Simulation summary

With DFT-r2SCAN, we obtain for polar orthorhombic Hf0.5Zr0.5O2 whose cation sites are 6.25% La and 3.12% Ge, with 1.56% of the O sites vacant to compensate (0 GPa, one Zr15Hf14La2GeO63 quasirandom supercell, spatially uniform +P to −P switching, cross-plane oxygen motion through Pbcm) (remark: the same calculation in r2SCAN+rVV10 missed its lab check; real films switch at far lower fields) a forward intrinsic coercive field (maximum-slope estimate from the switching path) of 13.0 MV/cm and an Ec (intrinsic, max. path slope, backward) of 16.9 MV/cm.

Calculations on AlHI2* → AlI2* + H* on Mo(110) with harmonic transition-state theory on RPBE//rev-vdW-DF2 (remark: no saddle, as the path falls straight to the products; a reactant or product has no intact minimum; further bonds break past the saddle) yield a base-10 logarithm of the reactive sticking coefficient at 300 °C of 0.0.

Calculations on an ordered monolayer of the phosphonic acid C4H11O3P (R-PO(OH)2 → RPO3H* + H*, R = butyl, H* on a surface anion) on clean Cu2O(111) surface (packing density 4.84 molecules/nm², 3 per supercell) with rev-vdW-DF2 (remark: this kind of calculation missed its lab check; such changes were mostly too negative; a non-stoichiometric surface may be more stable; not every molecule is bonded to the surface; protons moved, so the layer isn't quite the equation's product; includes a rearrangement of the surface) yield a Φ_coated − Φ_uncoated (step in E_vac at zero band bending) of -1.31 eV.

With scalar-relativistic PBE0, we obtain for an isolated system of one neutral fluorine atom and one neutral tantalum atom (lowest state found, E(AB) − E(A) − E(B)) (remark: not checked against measurements) a two-body interaction energy at 0.5 Å separation of 950.8 eV, a two-body interaction energy at 0.6 Å separation of 515.6 eV and a two-body interaction energy at 0.7 Å separation of 285.7 eV.

With DFT-HSE06, we obtain for Ni replacing Ga in Ga1 N1 (remark: less sure for a partly filled d or f shell; the host's gap may be too narrow; this method missed its lab check) an ε(-1/0) − Ev of 1.71 eV and an Ec − ε(-1/0) of 1.51 eV.

With DFT-r2SCAN, we obtain for Mn replacing Ga in Ga1 P1 (most stable geometry for each charge state) (remark: not checked against measurements) a V_rel (q = -1, EF = VBM) of 2.7 Å^3, an Ω_rel for q = -1 with EF at the conduction-band minimum of 5.7 Å^3, a rate of change of the formation energy with equibiaxial tensile strain in (001), charge -1, Fermi level at the top of the valence band of -17 meV/% and a slope of defect formation energy vs. tensile strain, uniaxial stress along [110], charge -1, Fermi level at the valence band edge of -8 meV/%.

Calculations on CH2NCH adsorbed on the (111) facet of NiSi2 with Si as the terminating layer with rev-vdW-DF2 (remark: the surface itself rearranges) yield a net adsorbate charge (Bader partitioning of the electron density) of -1.71 e, a ΔΦ (after minus before adsorption) at one adsorbate per 1.15 nm² of -0.31 eV and a largest harmonic frequency of the adsorbed species of 3019 cm⁻¹.

Calculations on low-density amorphous InGaZnO4 (4.75 g/cm³) with an O vacancy (mean over samples) with DFT-r2SCAN (remark: a learned potential made the glass; not checked against measurements) yield a percolation barrier for migration, referenced to the deepest site, charge +2 of 1.53 eV.

With DFT (LDA), we obtain for polar Pca2₁ Hf0.5Zr0.5O2 containing La on 6.25% of cation sites together with compensating O-site vacancies on 1.56% of O sites ((111) film, +3% biaxial strain, Hf15Zr15La2O63 SQS cell, single domain, axis 1 = long axis, axis 3 ∥ P (fluorite reference)) (remark: not checked against measurements) an effective piezoelectric coefficient d33,f of a clamped film along the film normal of 0.85 pm/V.

With r2SCAN+rVV10, we obtain for orthorhombic antipolar ZrO2 (space group No. 61, Pbca) containing yttrium on 6.25% of its cation sites and charge-balancing oxygen vacancies on 1.56% of its O sites (film constrained in plane to the (001) net of the polar phase, biaxially strained by 0%, own lowest-energy orientation, alloy modeled by one Zr30Y2O63 SQS) an ECN(Y) of 6.4, an average bond length of Y of 2.256 angstrom, an ECN(Zr) of 6.7, an average bond length of Zr of 2.146 angstrom, an ECN(O) of 3.4 and an average bond length of O of 2.148 angstrom.

Calculations on an adlayer of NH2 on Al-terminated Al3Ti(110) (1.4 nm² cell) with RPBE//rev-vdW-DF2 (remark: not checked against measurements; the surface itself rearranges) yield an average formation energy per adsorbate with respect to NH3 and H2 gases, 8.6 adsorbates/nm² of -0.35 eV, an average formation energy per adsorbate with respect to NH3 and H2 gases, 10.0 adsorbates/nm² of -0.30 eV and an average formation energy per adsorbate with respect to NH3 and H2 gases, 11.4 adsorbates/nm² of -0.25 eV.

Calculations on a freestanding 1.95 nm thick membrane with (001) surface orientation, made of tetragonal Si2 W1 (I4/mmm) (atomic layers: 15, termination: Si on W (both surfaces), as-cut outer layer spacing: 1.29 Å) with RPBE on rescaled r2SCAN geometries (remark: this method missed its lab check on elements' work functions) yield a work function of 4.44 eV.

Calculations on Sn on Si's site next to a vacancy of O in α-quartz SiO2 (P3221) (net spin 1 μB at charge -1 and 0 μB at charge -2) with DFT-r2SCAN (remark: the same atoms are lower as another defect; such values missed their lab check) yield an energy released on relaxing charge state -1 from the equilibrium geometry of charge state -2 to its own of 1.24 eV, a Huang–Rhys factor for lattice relaxation after the charge-state change -2 → -1, evaluated in charge state -1 of 45, an effective vibrational quantum ħΩ at charge -1 along the generalized coordinate Q between charge states -1 and -2 of 22 meV, an energy released on relaxing charge state -2 from the equilibrium geometry of charge state -1 to its own of 1.25 eV, a Huang–Rhys factor for lattice relaxation after the charge-state change -1 → -2, evaluated in charge state -2 of 41 and an effective vibrational quantum ħΩ at charge -2 along the generalized coordinate Q between charge states -1 and -2 of 24 meV.

Calculations on a surface W atom (bonded to 10 W, and to Ti of the adsorbate; 0.1 Å below the adsorbate-free surface's top heavy atom; W-W 2.63 to 3.27 Å, W-adsorbate Ti 3.26 Å) beside the adsorbed product of the step Ti(NMe2)4 → Ti(NMe2)3* + NMe2* on pristine W(110) (adsorbed at an areal density of 0.88/nm²) with r2SCAN ΔSCF on r2SCAN+rVV10 geometries (remark: its lab check passed, but had no case like this; the product may have lower forms) yield a W 4f7/2 binding energy (referenced to the Fermi level, calibrated to one measured line) of 30.99 eV, a W 4f7/2 core-level shift with respect to the substrate line of -0.40 eV, an initial-state term of ΔEB(W 4f7/2) relative to the substrate line of -0.26 eV and a W 4f7/2 core-level shift from the substrate line (final-state part only) of -0.14 eV.

With transition-state theory on ωB97M-V//PBE0-D3(BJ) with Lindemann falloff, we obtain for the gas-phase reaction Ta(N(CH3)2)5 → TaH(N(CH3)2)4 + CH3NCH2 (remark: this method missed its lab check on main-group rates; the saddle lies below the separated products) a log10 of the rate constant in s⁻¹ at 300 °C in 100 Pa of N2 of -0.7.

Calculations on a shorted capacitor of polar (Pca21) Hf0.5Zr0.5O2 (111) between Ru(0001) electrodes (6 cation planes thick, ordered alloy, hcp Ru strained to fit the film, abrupt single-domain model, polarization counted from cubic fluorite, with 1/2 O removed and 1/2 F added for each outermost cation at its top interface, polarized away from the top interface) with LDA on r2SCAN+rVV10 geometries (remark: not checked against measurements) yield a ΔΦBn (top interface, vs. stoichiometric interface) of -0.21 eV.